* W (110), bare, inhibitor layer of diethyl sulfide (bound by Et2S → C2H5S* + C2H5*), 1.48 nm² cell, 0.7 molecules per nm²: r2SCAN+rVV10 average S-W bond length to the surface 2.43 angstrom, mean net Bader charge of the largest adsorbed fragment per molecule -0.63 e, change in surface dipole moment per simulation cell from the uninhibited surface (positive when its positive end faces outward) 0.85 e Å